HfZr5N6 (C2/m) | DFT-r2SCAN | volume per atom 12.0 Å^3/atom
YMoO3 (Pnma) | HSE06, on the structure from r²SCAN | optical dielectric constant 5.45